Rb2HgF6 [Fm-3m] | r²SCAN | electron DOS effective mass 3.9 m0 | effective density of states for electrons at room temperature 1.9e+20 per cm³ | energy separation to the next conduction band of the same spin 0.13 eV | hole eff. mass 7.1 m0 | hole DOS mass mdh 7.7 m0 | Nv at room temperature 5.3e+20 per cm³
Rb2Y2NpO6 [C2/m] | r²SCAN | electron DOS effective mass 9.1 m0 | effective density of states for electrons at room temperature 6.9e+20 per cm³ | energy separation to the next conduction band of the same spin 0.02 eV | hole eff. mass 25 m0 | hole DOS mass mdh 15 m0 | Nv at room temperature 1.4e+21 per cm³
HfF4 [P42/m] | r²SCAN | electron DOS effective mass 2.6 m0 | effective density of states for electrons at room temperature 1e+20 per cm³ | energy separation between the two lowest conduction bands 0.22 eV | hole eff. mass 4.3 m0 | hole DOS mass mdh 9.0 m0 | Nv at room temperature 6.8e+20 per cm³
Ag2SeF6 [C2/m] | r²SCAN | electron DOS effective mass 1.4 m0 | effective density of states for electrons at room temperature 4.2e+19 per cm³ | energy separation between the two lowest conduction bands 0.77 eV | hole eff. mass 1.8 m0 | hole DOS mass mdh 2.0 m0 | Nv at room temperature 7.1e+19 per cm³
Cs2CrRhS4 [C2/c] | r²SCAN+rVV10 | electron DOS effective mass 9.7 m0 | effective density of states for electrons at room temperature 7.5e+20 per cm³ | energy separation to the next conduction band of the same spin 0.01 eV | hole eff. mass 4.0 m0 | hole DOS mass mdh 4.3 m0 | Nv at room temperature 2.2e+20 per cm³
zinc tungstate [P2_1/c] | r²SCAN | electron DOS effective mass 0.89 m0 | effective density of states for electrons at room temperature 2.1e+19 per cm³ | energy separation between the two lowest conduction bands 1.08 eV | hole eff. mass 0.83 m0 | hole DOS mass mdh 0.81 m0 | Nv at room temperature 1.8e+19 per cm³
K3CaHP2O8 [C2/m] | r²SCAN | electron DOS effective mass 0.52 m0 | effective density of states for electrons at room temperature 9.4e+18 per cm³ | energy separation between the two lowest conduction bands 1.29 eV | hole eff. mass 3.7 m0 | hole DOS mass mdh 5.5 m0 | Nv at room temperature 3.3e+20 per cm³
C12H23PSe [P-1] | r²SCAN+rVV10 | electron DOS effective mass 4.0 m0 | effective density of states for electrons at room temperature 2e+20 per cm³ | energy separation between the two lowest conduction bands 0.02 eV | hole eff. mass 6.5 m0 | hole DOS mass mdh 7.8 m0 | Nv at room temperature 5.4e+20 per cm³
Ba3CaTiWO9 [P6_3mc] | r²SCAN | electron DOS effective mass 2.5 m0 | effective density of states for electrons at room temperature 1e+20 per cm³ | energy separation between the two lowest conduction bands 0.00 eV | hole eff. mass 3.1 m0 | hole DOS mass mdh 2.9 m0 | Nv at room temperature 1.3e+20 per cm³
C14H10FNO2 [P-1] | r²SCAN+rVV10 | electron DOS effective mass 3.5 m0 | effective density of states for electrons at room temperature 1.7e+20 per cm³ | energy separation between the two lowest conduction bands 0.55 eV | hole eff. mass 9.0 m0 | hole DOS mass mdh 6.2 m0 | Nv at room temperature 3.9e+20 per cm³
Ra2CrF6 [Cmce] | r²SCAN+U | electron DOS effective mass 6.4 m0 | effective density of states for electrons at room temperature 4e+20 per cm³ | energy separation to the next conduction band of the same spin 0.00 eV | absolute energy difference between the majority- and minority-spin conduction band edges 0.15 eV | hole eff. mass 8.4 m0 | hole DOS mass mdh 8.2 m0
K6PbF8 [R-3] | r²SCAN | electron DOS effective mass 2.5 m0 | effective density of states for electrons at room temperature 1e+20 per cm³ | energy separation between the two lowest conduction bands 0.51 eV | hole eff. mass 34 m0 | hole DOS mass mdh 27 m0 | Nv at room temperature 3.5e+21 per cm³
CsKSiF6 [P312] | r²SCAN | electron DOS effective mass 0.63 m0 | effective density of states for electrons at room temperature 1.2e+19 per cm³ | energy separation between the two lowest conduction bands 1.83 eV | hole DOS mass mdh 27 m0 | Nv at room temperature 3.5e+21 per cm³ | E(VB) − E(VB−1) 0.00 eV
Cs3ClF2 [P-3m1] | r²SCAN+rVV10 | electron DOS effective mass 0.53 m0 | effective density of states for electrons at room temperature 9.6e+18 per cm³ | energy separation between the two lowest conduction bands 0.76 eV | hole eff. mass 11 m0 | hole DOS mass mdh 15 m0 | Nv at room temperature 1.5e+21 per cm³
Mg2TcO4 [Imm2] | r²SCAN | electron DOS effective mass 5.6 m0 | effective density of states for electrons at room temperature 3.3e+20 per cm³ | energy separation to the next conduction band of the same spin 0.03 eV | hole eff. mass 4.2 m0 | hole DOS mass mdh 4.8 m0 | Nv at room temperature 2.7e+20 per cm³
Ba4Si2Te5Se3 [P1] | r²SCAN+rVV10 | electron DOS effective mass 1.6 m0 | effective density of states for electrons at room temperature 5.1e+19 per cm³ | energy separation between the two lowest conduction bands 0.27 eV | hole eff. mass 0.71 m0 | hole DOS mass mdh 0.92 m0 | Nv at room temperature 2.2e+19 per cm³